DFT results

formula  system  theory  remark  electronic reaction energy [eV]  reaction free energy with each gas at 1 bar (200 °C) [eV]  reaction free energy with each gas at 1 bar (300 °C) [eV]  reaction free energy with each gas at 1 bar (400 °C) [eV]
reaction Ru(C2H5)Cp(CO)2(g) + CH3OH(g) → Ru(s) + 7/2 C2H4(g) + 3 CO(g)  -  rev-vdW-DF2  this method missed its lab check, putting depositions too far uphill  4.13  0.43  -0.27  -0.94
the reaction Ir(Me-amd)(CO)2(g) + 1/4 O2(g) → Ir(s) + CH3NC(CH3)NCH2(g) + 2 CO(g) + 1/2 H2O(g)  Me-amd: N,N'-dimethylacetamidinate  r²SCAN+rVV10//rev-vdW-DF2  this method missed its lab check, putting depositions too far uphill  1.48  -0.22  -0.54  -0.85
reaction Rh(EtCp)(CO)2(g) + 37/2 O3(g) → Rh(s) + 7 CO2(g) + 2 CO(g) + 37/2 O2(g) + 9/2 H2O(g)  -  optB88-vdW//rev-vdW-DF2  this method missed its lab check, putting depositions too far uphill  -62.03  -70.40  -72.18  -73.93
Mo(PF<sub>3</sub>)<sub>6</sub> (g) + 9 CH<sub>3</sub>OH (g) = Mo (s) + 9 CO (g) + 6 PH<sub>3</sub> (g) + 18 HF (g)  -  r²SCAN+rVV10//rev-vdW-DF2  this method missed its lab check, putting depositions too far uphill  28.87  9.88  6.52  3.16